Simulation summary

At the HSEsol level, SrVO$_3$(010) surface (space group P2$_1$/m, No. 11) (5.9 Å film) shows a magnetization M of 0.20 μ_B/atom. At the r²SCAN+rVV10 level, Mn$_3$PtNi$_4$ (space group Cmmm, No. 65) shows a magnetization M of 1.76 μ_B/atom. According to PBEsol, ErV2Ga4 (space group I4/mmm) has a magnetization M of 0.40 μ_B/atom. According to vdW-DF-cx, a film, in (010) orientation, of SrNiF$_4$ (about 7 Å thick (on the ordered crystal's own axes), with Br for the outermost F) has a magnetization M of 0.33 μ_B/atom. According to r2SCAN, the (110) surface of MnFe2Ga (space group Fm-3m) (4.0 Å film) (remark: not the ground state) has a magnetization M of 1.99 μ_B/atom. At the r2SCAN level, CaV$_3$O$_8$ (space group C2/m, No. 12) shows a magnetization M of 0.08 μ_B/atom. At the r2SCAN level, PdNi4 (space group I4/m) shows a magnetization M of 0.68 μ_B/atom. At the r²SCAN+rVV10 level, FeSeO$_4$ (space group Pmn2$_1$, No. 31) (remark: not the ground state) shows a magnetization M of 0.67 μ_B/atom. According to r2SCAN, RuCoNi(100) surface (space group C2/m, No. 12) (20.9 Å film) has a magnetization M of 0.99 μ_B/atom. At the PBEsol level, Fe5Pt4Ni (space group Pmmm) shows a magnetization M of 1.61 μ_B/atom. At the LDA+U level, the (110) surface of NiTaO4 (space group I41md) (11.6 Å film) shows a magnetization M of 0.17 μ_B/atom. At the HSE06 level, MnAu$_2$Ag(100) surface (space group I$\bar{4}$m2, No. 119) (6.0 Å film) shows a magnetization M of 1.19 μ_B/atom. At the PBEsol level, a (100)-oriented surface of PrCu2Sn2 (space group P4/nmm, no. 129) (6.6 Å film) shows a magnetization M of 0.46 μ_B/atom. According to SCAN, Fe$_3$PtN (space group Pm$\bar{3}$m, No. 221) has a magnetization M of 1.76 μ_B/atom. Experimentally, it has a saturation moment per atom of 1.55 μB. At the HSE06 level, the (10-11) surface of Co (space group P6/mmm) (9.8 Å film) shows a magnetization M of 1.98 μ_B/atom. According to r2SCAN, Rh$_3$Ni(111) surface (space group Pm$\bar{3}$m, No. 221) (10.7 Å film) has a magnetization M of 0.77 μ_B/atom. According to r²SCAN+rVV10, BaV$_2$CoO$_8$ (space group P$\bar{3}$, No. 147) has a magnetization M of 0.42 μ_B/atom. According to BEEF-vdW, corundum-type V$_2$O$_3$ has a magnetization M of 0.80 μ_B/atom. At the WC level, MgNi$_5$(010) surface (space group Cmmm, No. 65) (10.7 Å film) shows a magnetization M of 0.42 μ_B/atom. At the r2SCAN level, MnIr$_3$Al$_2$(10$\bar{1}$0) surface (space group P$\bar{3}$m1, No. 164) (3.7 Å film) shows a magnetization M of 0.69 μ_B/atom. At the r2SCAN level, MnFe(10$\bar{1}$0) surface (space group P$\bar{3}$m1, No. 164) (4.2 Å film) shows a magnetization M of 2.72 μ_B/atom. According to r2SCAN, a wolframite-type MoFeO4(110) slab (space group P2/c) (7.1 Å film) (remark: doubtful) has a magnetization M of 0.66 μ_B/atom. At the r2SCAN level, CoPt$_3$Ni$_3$ (space group Imm2, No. 44) shows a magnetization M of 0.80 μ_B/atom. At the HSE12s level, Na$_2$Fe$_2$OSe$_2$ (space group I4/mmm, No. 139) shows a magnetization M of 1.14 μ_B/atom.